## Ag3RhF6 (space group #14)
r²SCAN + spin-orbit coupling results
spin splitting ΔEVB: 0.00 meV
VB spin-splitting coefficient α: 0.00 eV Å
spin-splitting energy ΔE (CB): 0.00 meV
conduction-band spin-splitting coefficient α: 0.00 eV Å

## Mn2AsP (space group #51)
DFT (r2SCAN) results
Re(ε) at 633 nm: -5.3
optical dielectric constant (imaginary part, 633 nm): 14

## Sc2MgPt4Al (space group #123)
DFT (r2SCAN) results
N(EF): 0.35 per eV per atom

## RbCaPbF7 (space group #63)
DFT (r2SCAN) results
average Bader volume of Rb: 27.2 Å3
average Bader volume of Ca: 11.3 Å3
average Bader volume of Pb: 12.2 Å3
average Bader volume of F: 16.1 Å3

## Tl5Ca3Br12 (space group P-62m)
r²SCAN+rVV10 results
Fermi-level density of states g(EF) in the presence of SOC: 0.35 per eV per atom

## ThO2 (space group Pnma)
DFT (r2SCAN) results
average partial charge on thorium by Bader partitioning: 2.75 e
average partial charge on oxygen by Bader partitioning: -1.38 e

## La3Ir2Al4 (space group C2/m)
DFT (r2SCAN) results
imaginary part of the dielectric constant due to interband transitions at 3 eV: 12
imaginary part of the dielectric constant due to interband transitions at 5 eV: 7.3

## Ta4Ga2C (space group #55)
DFT (r2SCAN) results
imaginary part of the dielectric constant due to interband transitions at 3 eV: 17
imaginary part of the dielectric constant due to interband transitions at 5 eV: 11